DFT results

formula; space group; method; result
HgZrAs2O6; R-3; r²SCAN; calculated least direct gap 3.12 eV
CaLuAlO₄; P4/nmm; r²SCAN; net magnetic moment 0.0 μB/atom
Cu₂CoSiS₄; I-42m; r²SCAN; net magnetic moment 0.0 μB/atom
CeTi3N5; Cmcm; PBE; bulk modulus 225 GPa